Calculated properties

* MgB3F12 (space group P63/m): r2SCAN+rVV10 mean atoms-in-molecules (AIM) charge on Mg 1.83 e, mean atoms-in-molecules (AIM) charge on B 2.52 e, mean atoms-in-molecules (AIM) charge on F -0.78 e
* MoNa6Br12 (space group R-3): r2SCAN+rVV10 m_e* (DOS) 12 m0, effective density of states in the conduction band at 300 K 1e+21 cm^-3, energy separation between the two lowest conduction bands 0.00 eV, effective mass of holes 3.4 m0, valence-band density-of-states effective mass 3.1 m0, N_v at 300 K 1.4e+20 cm^-3